Within r2SCAN, La4Zr3O12 in P1 (remark: signs depend on the cell's orientation) is found to have a Pockels coefficient (r22) of 1.73 pm/V, a Pockels coefficient (r61) of 1.42 pm/V, a Pockels coefficient (r51) of -1.27 pm/V, a Pockels coefficient (r63) of -1.15 pm/V, a Pockels coefficient (r53) of 1.03 pm/V and a Pockels coefficient (r52) of -0.78 pm/V.
Electrons in Bi2WO6 in P42/mnm was studied in r2SCAN+SOC, where its highest power factor over relaxation time (300 K) equals 6.6 ×10¹⁰ W/(m K² s), its highest power factor over relaxation time (600 K) equals 17 ×10¹⁰ W/(m K² s) and its highest power factor over relaxation time (900 K) equals 30 ×10¹⁰ W/(m K² s).
BiS (bismuth monosulfide) in No. 164 was studied in r2SCAN+rVV10, where its volume equals 27.6 Å³/atom.
Within r2SCAN+rVV10, YbOCl (ytterbium oxychloride) in No. 166 (at 600 kelvin) is found to have a median speed (heat carriers along the worst direction) of 1.5 km/s and a median lifetime (heat carriers along the worst direction) of 64 ps.
RhSbO4 in I41md was studied in r2SCAN+SOC (remark: The undoped crystal's own electrons and holes change the coefficient by 10 μV/K or more up to 10¹⁸ per cm³ at 600 K and up to 10²⁰ at 900 K, and the second set's often at heavier doping and lower temperature too. Those values, of which some even have their sign reversed, hang on the gap, and on giving electrons and holes the same relaxation time. r2SCAN usually makes a gap too narrow. HSE06 gives these bands a gap of 1.98 eV), where its undoped carriers of each sign (600 K) equals 1.5e+17 per cm³ and its undoped carriers of each sign (900 K) equals 3.2e+18 per cm³.
Within r2SCAN+rVV10, Cl6 Cs4 Pb1 in No. 167 is found to have a mean phonon frequency (Cs) of 56 cm-1, a mean phonon frequency (Pb) of 69 cm-1 and a mean phonon frequency (Cl) of 119 cm-1.
Within r2SCAN+SOC, As1 In1 Pd5 in No. 123 (remark: The undoped crystal's own electrons and holes change the coefficient by 10 μV/K or more up to 10²⁰ per cm³ at 300 K, up to 10²¹ at 600 K and up to 10²¹ at 900 K, and the second set's often at heavier doping and lower temperature too. Those values, of which some even have their sign reversed, hang on the overlap, and on giving electrons and holes the same relaxation time. r2SCAN can close a real gap) is found to have a undoped conductivity over relaxation time (300 K) of 220 ×10¹⁸ per Ω m s, a undoped conductivity over relaxation time (600 K) of 220 ×10¹⁸ per Ω m s and a undoped conductivity over relaxation time (900 K) of 230 ×10¹⁸ per Ω m s.
Within r2SCAN+U and PBEsol+U, SrMn3(PO4)3 in Imma is found to have a strongest infrared line of 841 cm-1, a strongest infrared line's intensity of 3762 km/mol, a total infrared intensity of 15401 km/mol and a highest polar longitudinal frequency of 1164 cm-1.
Cl1 O3 Sb1 Te1 in No. 62 was studied in r2SCAN+rVV10, where its percent change of axes for 1 percent of volume (a) equals 0.48, its percent change of axes for 1 percent of volume (b) equals 0.19 and its percent change of axes for 1 percent of volume (c) equals 0.33.
Within r2SCAN+U, Co1 Ge1 Na2 O4 in No. 31 (at 600 kelvin) is found to have a frequency below which heat is carried (50%) of 60 cm-1 and a frequency below which heat is carried (90%) of 167 cm-1.
ZnInMoF6 in P312 was studied in r2SCAN+U, where its vibrational free energy (50 K) equals 42 meV/atom, its vibrational free energy (100 K) equals 38 meV/atom, its vibrational free energy (200 K) equals 20 meV/atom, its vibrational free energy (298 K) equals -7 meV/atom, its vibrational free energy (600 K) equals -131 meV/atom and its vibrational free energy (1000 K) equals -354 meV/atom.
Within r2SCAN+U, Ba3 Mn2 O9 W1 in No. 164 (remark: has imaginary modes; without LO-TO splitting) is found to have a highest zone-center phonon frequency of 801 cm-1.